First-principles data

formula	space group	case	measured	method	result
Li5Cu9Al2Si4	P-4m2	-	-	GGA-PBEsol	magnetization M 0.00 Bohr magnetons per atom
TbCo3B2	P6/mmm	-	-	r²SCAN	mass density 9.22 g/cc; formation energy with respect to competing phases 28 meV per atom; electronic density of states at the Fermi level N(EF) 0.33 per eV per atom
Ba3S2	Fddd	-	-	r2SCAN+rVV10	volume 39.3 Å³/atom
RbFeF3	Cmmm	-	-	PBEsol+U+V (U and V by linear response)	largest magnetic moment on any atom calculated with PBEsol+U+V 3.45 μ_B
Mg4Ni3O8	I4/mmm	-	-	r2SCAN+U	site magnetic moment (max.) 1.65 μ_B; volume magnetization μ0M 0.00 T; lowest energy among non-FM spin configurations, referenced to FM -126 meV per magnetic atom
gamma-MnO2	C2/m	-	-	r2SCAN+U	magnetization M 0.33 Bohr magnetons per atom
YFeCo	P4/nmm	-	-	GGA-PBE	magnetization M 1.01 Bohr magnetons per atom
CaSn	Cmcm	temperature: 300	-	PET-MAD, anharmonic (SCPH), static frequency at 300 K, on a structure that the potential relaxed and DFT didn't	static frequency of the lowest Γ-point optical phonon at 300 K from SCPH with a machine-learned potential 50 cm^-1
SnF3	R-3	-	-	GGA-PBE	mass density 3.57 g/cc; formation energy with respect to competing phases -42 meV per atom; E_coh 4.08 eV per atom
CoMnN2	I-42d	-	-	r²SCAN	volume 10.2 Å³/atom
CoFe2O4	R3m	-	CoFe2O4 (Fd-3m): formation enthalpy -1089 kJ/mol (298 K)	r2SCAN+U	E_form -1.58 eV per atom
Rb2AgVO4	Fddd	-	-	GGA-PBE	magnetization M 0.00 Bohr magnetons per atom
Na8Se3S	R-3m	-	-	HSE06	computed energy gap 3.04 eV
MnSn(BO3)2	R-3	-	density 4.73 g/cm³ (tusionite, dolomite type, measured specific gravity)	r2SCAN+U	mass density 4.77 g/cc; formation energy with respect to competing phases -31 meV per atom
CsTl2SbF6	P-1	-	-	HSE06	computed minimum vertical gap between the valence and conduction bands 4.87 eV
BaAg2GeS4	I-42m	-	-	an optimally tuned hybrid (PBE-based, with a spin-orbit correction)	computed difference between the minimum direct gap and the fundamental gap with the optimally tuned hybrid functional 0.44 eV
N2S3Br	P-1	-	-	r2SCAN+D4	mass density 2.73 g/cc; formation energy with respect to competing phases 383 meV per atom
TiBF	Cmcm	-	-	GGA-PBE	shear modulus G 121 GPa; E-modulus 296 GPa
LiBaBi	Pnma	-	-	GGA-PBE	mass density 5.98 g/cc; E_coh 2.87 eV per atom
Ni5Be3BiTe	P4/nmm	-	-	r2SCAN+rVV10	E_form -0.27 eV per atom
Cs2K2V3F10	C2/m	-	-	r2SCAN+U	E_form -3.01 eV per atom
LaRu4B4	P42/nmc	-	-	r²SCAN	mass density 9.01 g/cc; formation energy with respect to competing phases 96 meV per atom; E_coh 6.43 eV per atom; electronic density of states at the Fermi level N(EF) 0.61 per eV per atom
Fe3GeN	I4/mcm	no spin	-	r²SCAN	shear modulus G 90 GPa; E-modulus 244 GPa
CsPO3	P212121	-	-	DD-r2SCANH with spin-orbit coupling	Eg^dir − Eg (DD-r2SCANH) 0.03 eV